amorphous Si75Y25 oxide by r²SCAN with HSE06's shift (remark: a learned potential made the glass) -> calculated optical band gap Eg from the Tauc plot 6.59 eV, refractive index at 633 nm 1.611